Calculated properties

r2SCAN+rVV10 gives bare m-ZrO2(-111) with adsorbed C2H2 (coverage 0.75 per nm², intact) a vacuum-level change caused by the adsorbate of -0.03 eV.